First-principles data

| crystal | space group | case | functional | remark | result | expt. |
|---|---|---|---|---|---|---|
| Li2TiMoO6 | P4/mmm | - | PBE | - | lattice parameter a 3.852 Å; c lattice constant 7.736 Å; ρ 3.671 g/cm³; average nearest-neighbor distance ⟨dNN⟩ 1.990 Å; shortest Li nearest-neighbour distance 2.313 Å; longest Li–neighbour distance in the first coordination sphere 2.313 Å | - |
| Ta5WN3 | Cm | - | r2SCAN | - | V/N 13.2 A^3/atom | - |
| BaCaMg2Zn2 | Amm2 | +2% biaxial strain in the (100) plane | PBE | - | computed band gap 0.00 eV | - |
| ordered InSe0.5S0.5 | P-6m2 | - | PET-MAD-S 1.6+D3(BJ) (machine-learned potential) | - | E_f -0.71 eV atom⁻¹ | - |
| InGaAlN3 | P3m1 | - | PET-OMat-S (machine-learned potential) | - | elastic tensor component C44 73.77 GPa; VRH Poisson's ratio 0.260; HV (empirical estimate) 13.13 GPa; aggregate compressional wave velocity VP 6.985 km/s; transverse acoustic velocity vT in polycrystalline form 3.975 km/s; Debye temperature (elastic) 563.1 K | - |
| MgNiClBr3 | - | sheet | HSE03 | - | largest single-site spin moment (m_max) 1.587 μ_B | - |
| AlB2-type ZrB2 | P6/mmm | -2.4% biaxial strain in the (0001) plane | PET-MAD-S 1.6 (machine-learned potential) | without LO-TO splitting | highest phonon wavenumber at q = 0 (without LO–TO splitting) 748 cm-1 | - |
| HfMoN2 | P-3m1 | -3% biaxial strain in the (10-10) plane, other dimensions held | MACE-MPA-0 (machine-learned potential) | - | strain energy per atom 46.33 meV/atom; average in-plane stress (tensile positive) -23.88 GPa | - |
| kochkarite (PbBi4Te7) | P-3m1 | -1.5% biaxial strain in the (0001) plane | optB86b-vdW | - | computed band gap 0.39 eV | unstrained PbBi4Te7 (P-3m1): band gap = 0.2 eV |
| ordered GaSe0.25S0.75 | P3m1 | -1.2% uniaxial strain along [1-100] | PBE+D3(BJ) | - | V/N 22.3 A^3/atom | - |
| Ba6ZrSnO2 | P4/mmm | +2% uniaxial strain along [001] | PBEsol | - | electronic DOS in a window of about ±0.2 eV centered on the Fermi energy 1.187 states/eV per atom | - |
| Cu4BN2Cl | P4/mmm | - | vdW-DF-cx | - | lowest zone-centre optic mode frequency (negative when imaginary) 22.34 cm-1 | - |